Simulation summary

* PtSiTi (F-43m, No. 216), temperature: 900, bands: hse06, carriers: holes, doping: 19: strained cells' stresses (r²SCAN) longitudinal elastic constant c_l (input to AMSET) 283 GPa
* HfPbSe3 (Pnma, No. 62): r²SCAN+rVV10 modulus of rigidity 20 GPa, Young's modulus of elasticity 50 GPa
* Zr2MoTc3 (P63/mmc): r2SCAN meta-GGA heat of formation -0.3 eV per atom
* TaOBr3 (tantalum oxytribromide) (C2/m, No. 12): r²SCAN+rVV10 calculated density 5.62 g/cc, energy relative to competing phases -8 meV atom⁻¹, cohesive energy per atom 4.78 eV per atom
* Ti2V2W2Zn (P4/mmm, No. 123): r2SCAN meta-GGA magnetic moment per atom 0.0 μB/atom
* MgS2Sc (R-3m, No. 166), (10-14) face: r2SCAN meta-GGA surface energy per unit area 0.6 J/m²
* Li2PtGe2 (R-3m): DFT (PBEsol) heat of formation -0.5 eV per atom
* AcLa2O7Rh (Cmcm, No. 63): an independent-particle absorption spectrum (r²SCAN, shifted to HSE06's gap) Δn(ω→0) in the IPA 0.124, variation of the optical absorption onset with polarisation 0.00 eV, index of refraction n(λ → ∞) at the independent-particle level 2.66, high-frequency dielectric constant ε_∞ in the independent-particle approximation 7.10, photovoltaic efficiency limit for an absorber thickness of 50 nm 13.9 %, computed energy of the absorption threshold above the fundamental gap 0.24 eV